Computed values

PBEsol run on monoclinic Cu2CaSiS3Se [Cm] finished: K_0 = 67 GPa
MACE-MPA-0 (machine-learned potential) run on monoclinic In4NP2As [Cm] finished: K_0 = 70 GPa
PET-MAD-S 1.6 (machine-learned potential) run on monoclinic AlGa3SnAs2Se [Cm] finished: K_0 = 52 GPa
PBEsol run on monoclinic GdYO2F2 [C2/m] finished: K_0 = 140 GPa
PBEsol run on rhombohedral ordered In0.8Ga0.2P0.4Sb0.6 [R3m] finished: K_0 = 51 GPa
PBEsol run on Sr3CaSe4 [Pm-3m] finished: K_0 = 47 GPa
PBEsol run on tetragonal Nb5VAl2 [I4/mmm] finished: K_0 = 167 GPa
PET-OMat-S (machine-learned potential) run on monoclinic NiAgCu2 [P2/m] finished: K_0 = 141 GPa